Calculated properties

| Formula | System | Method | Bader charge of the Bi atom in charge state +4 [e] | Bader charge of the Bi atom in charge state +2 [e] |
|---|---|---|---|---|
| LiNbO3-type LiTaO$_{3}$ | bismuth-for-lithium substitution | r²SCAN | 2.60 | 2.02 |